Computed values

[AM05] ordered PdTe0.5Se0.5S (space group P1), ordering with P1 symmetry, 44% of pairs unlike (remark: doubtful: it includes the strain energy of another functional's geometry): energy relative to the P21 ordering = -5.096 meV/atom